r2SCAN+rVV10 gives Hg3IBr5 (space group Cc) a magnetization M of 0.00 μB per atom.

r2SCAN meta-GGA gives MgSi(OH)6 (space group P21) a magnetization M of 0.00 μB per atom.

r2SCAN meta-GGA predicts that CsP3O8 (space group P1) has a magnetization M of 0.00 μB per atom.

r2SCAN+rVV10 gives Cs2In3Sb3Te (space group Cm) a magnetization M of 0.00 μB per atom.

r2SCAN+U gives Rb5Ni2Pd3F15 (space group P63/mmc) (remark: the magnetic order is undecided) a magnetization M of 0.08 μB per atom.

r2SCAN meta-GGA predicts that NaB2F7 (space group Pc) has a magnetization M of 0.00 μB per atom.

r2SCAN meta-GGA predicts that rhombohedral B3 H12 K1 Zn1 (space group R3) has a magnetization M of 0.00 μB per atom.

r2SCAN+rVV10 gives triclinic Cl8 K3 Pb2 (space group P$\bar{1}$) (remark: the magnetic order is undecided) a magnetization M of 0.00 μB per atom.